First-principles data

Bi2RuFeO6 (#123) by optB86b-vdW+U+SOC → density of states within about 0.2 eV of the Fermi level 0.425 states/eV per atom, largest spin moment on one atom 4.344 μB, largest orbital moment on one atom, in size 0.037 μB
Fe4Pt3Mn (C2/m) by HSE06 → density of states within about 0.2 eV of the Fermi level 0.427 states/eV per atom, spin polarisation near the Fermi level -52.13 %, largest spin moment on one atom 3.918 μB